Simulation summary

[DFT (r2SCAN)] antipolar orthorhombic (Pbca) HfO2 with Sc on 12.5% of the cation sites and Nb on 12.5% of the cation sites, stress-free, one quasi-random Hf24Sc4Nb4O64 cell (remark: not checked against measurements): shortest cell edge in the pseudocubic setting = 4.981 Å, intermediate pseudocubic lattice parameter = 5.046 Å, longest cell edge in the pseudocubic setting = 5.209 Å
[DFT (r2SCAN)] monoclinic (P21/c) HfO2 with Ni on 3.12% of the cation sites and compensating vacancies on 1.56% of the O sites, stress-free, one quasi-random Hf31NiO63 cell (remark: not checked against measurements): shortest cell edge in the pseudocubic setting = 5.114 Å, intermediate pseudocubic lattice parameter = 5.170 Å, longest cell edge in the pseudocubic setting = 5.294 Å
[DFT-LDA] vacancy-compensated antipolar Pbca-HfO2 (6.25 cation% Al, 6.25 cation% Sc, 3.12% of O sites vacant), zero external stress, random alloy modelled by one Hf28Al2Sc2O62 SQS (remark: not checked against measurements): shortest cell edge in the pseudocubic setting = 4.950 Å, intermediate pseudocubic lattice parameter = 4.988 Å, longest cell edge in the pseudocubic setting = 5.127 Å
[DFT-LDA] polar orthorhombic (Pca21) HfO2, clamped to the polar phase's (111) plane at 0% biaxial strain, in its own lowest orientation (remark: not checked against measurements): shortest cell edge in the pseudocubic setting = 4.977 Å, intermediate pseudocubic lattice parameter = 4.997 Å, longest cell edge in the pseudocubic setting = 5.183 Å
[DFT (PBEsol)] vacancy-compensated antipolar Pbca-HfO2 (12.5 cation% Al, 6.25 cation% Ti, 3.12% of O sites vacant), zero external stress, random alloy modelled by one Hf26Al4Ti2O62 SQS (remark: not checked against measurements): shortest cell edge in the pseudocubic setting = 4.943 Å, intermediate pseudocubic lattice parameter = 5.002 Å, longest cell edge in the pseudocubic setting = 5.150 Å
[DFT (r2SCAN)] Hf0.5Zr0.5O2 with the monoclinic P21/c structure and 18.8% cationic substitution by Si, zero external stress, random alloy modelled by one Hf13Zr13Si6O64 SQS (remark: not checked against measurements; the monoclinic phase is strongly distorted): shortest cell edge in the pseudocubic setting = 5.048 Å, intermediate pseudocubic lattice parameter = 5.059 Å, longest cell edge in the pseudocubic setting = 5.350 Å
[r2SCAN+rVV10] non-polar orthorhombic (Pbcn) HfO2 with Y on 12.5% of the cation sites, Ge on 6.25% of the cation sites and compensating vacancies on 3.12% of the O sites, stress-free, one quasi-random Hf26Y4Ge2O62 cell (remark: not checked against measurements): shortest cell edge in the pseudocubic setting = 4.981 Å, intermediate pseudocubic lattice parameter = 5.176 Å, longest cell edge in the pseudocubic setting = 5.653 Å
[DFT (r2SCAN)] antipolar orthorhombic Pbca ZrO2 with a strontium cation fraction of 3.12% and a compensating oxygen-vacancy concentration of 1.56% of O sites, Zr31SrO63 SQS supercell, one configuration, matched to the polar phase's (001) plane at +2% biaxial strain, own lowest-energy orientation (remark: not checked against measurements): shortest cell edge in the pseudocubic setting = 4.982 Å, intermediate pseudocubic lattice parameter = 5.179 Å, longest cell edge in the pseudocubic setting = 5.403 Å
[DFT (r2SCAN)] orthorhombic Hf0.5Zr0.5O2 (Pbcn, nonpolar) doped with 6.25 cation% Gd and 3.12 anion% F, zero external stress, random alloy modelled by one Hf15Zr15Gd2O62F2 SQS (remark: not checked against measurements): shortest cell edge in the pseudocubic setting = 4.995 Å, intermediate pseudocubic lattice parameter = 5.239 Å, longest cell edge in the pseudocubic setting = 5.734 Å
[DFT (r2SCAN)] tetragonal (P42/nmc) ZrO2 co-doped with 3.12 at.% Mg and 6.25 at.% Ta (cation basis), zero external stress, random alloy modelled by one Zr29Ta2MgO64 SQS (remark: not checked against measurements): shortest cell edge in the pseudocubic setting = 5.081 Å, intermediate pseudocubic lattice parameter = 5.081 Å, longest cell edge in the pseudocubic setting = 5.228 Å
[DFT (r2SCAN)] Ti-doped tetragonal Hf0.5Zr0.5O2 (P42/nmc) with 9.38% of the cation sites substituted, zero external stress, random alloy modelled by one Zr15Hf14Ti3O64 SQS (remark: not checked against measurements): shortest cell edge in the pseudocubic setting = 5.055 Å, intermediate pseudocubic lattice parameter = 5.085 Å, longest cell edge in the pseudocubic setting = 5.249 Å
[DFT-LDA] europium-doped tetragonal Hf0.5Zr0.5O2 (space group P42/nmc) with Eu on 18.8% of its cation sites and compensating vacancies on 4.69% of its O sites, zero external stress, random alloy modelled by one Hf13Zr13Eu6O61 SQS (remark: not checked against measurements; the tetragonal cell is distorted, and is tetragonal only on average; nearer to cubic than to tetragonal): shortest cell edge in the pseudocubic setting = 5.093 Å, intermediate pseudocubic lattice parameter = 5.101 Å, longest cell edge in the pseudocubic setting = 5.102 Å
[r2SCAN+rVV10] zinc-doped tetragonal Hf0.5Zr0.5O2 (space group P42/nmc) with Zn on 3.12% of its cation sites and compensating vacancies on 1.56% of its O sites, Zr16Hf15ZnO63 SQS supercell, one configuration, matched to the polar phase's (001) plane at +2% biaxial strain, own lowest-energy orientation (remark: not checked against measurements; the tetragonal cell is distorted, and is tetragonal only on average): shortest cell edge in the pseudocubic setting = 5.029 Å, intermediate pseudocubic lattice parameter = 5.139 Å, longest cell edge in the pseudocubic setting = 5.348 Å
[DFT-LDA] aluminum-doped tetragonal ZrO2 (space group P42/nmc) with Al on 6.25% of its cation sites and compensating vacancies on 1.56% of its O sites, Zr30Al2O63 SQS supercell, one configuration, matched to the polar phase's (001) plane at -2% biaxial strain, own lowest-energy orientation (remark: not checked against measurements): shortest cell edge in the pseudocubic setting = 4.900 Å, intermediate pseudocubic lattice parameter = 5.056 Å, longest cell edge in the pseudocubic setting = 5.086 Å
[DFT (PBEsol)] antipolar orthorhombic (Pbca) Hf0.5Zr0.5O2 with Nb on 6.25% of the cation sites and N on 3.12% of the anion sites, stress-free, one quasi-random Hf15Zr15Nb2O62N2 cell (remark: not checked against measurements): shortest cell edge in the pseudocubic setting = 4.999 Å, intermediate pseudocubic lattice parameter = 5.055 Å, longest cell edge in the pseudocubic setting = 5.226 Å
[DFT-LDA] antipolar orthorhombic Pbca HfO2 with a magnesium cation fraction of 3.12% and a compensating oxygen-vacancy concentration of 1.56% of O sites, Hf31MgO63 SQS supercell, one configuration, matched to the polar phase's (111) plane at -2% biaxial strain, own lowest-energy orientation (remark: not checked against measurements): shortest cell edge in the pseudocubic setting = 4.921 Å, intermediate pseudocubic lattice parameter = 4.979 Å, longest cell edge in the pseudocubic setting = 5.135 Å